DFT results

GeH₄ adsorbed on bare Ti-terminated TiN(111), coverage 1.08 per nm², reacted: split into GeH (on Ti) and 3 × H (on Ti), 3 Ge-H bonds opened by r²SCAN+rVV10 (remark: may include a change of the slab's magnetic state; the slab's magnetism is unchecked; the slab's magnetism is probably much exaggerated) -> shortest bond from adsorbate Ge to surface Ti 2.58 Å, shortest bond from adsorbate H to surface Ti 1.97 Å